interstitial Nb solute atom in hydrogen-containing amorphous silicon nitride (SiN:H, 20% H), charge +2, mean over cells' lowest sites by DFT-r2SCAN (remark: this method missed its lab check; the glass is a bond-switching model) => distance from Nb to its nearest atom 1.87 Å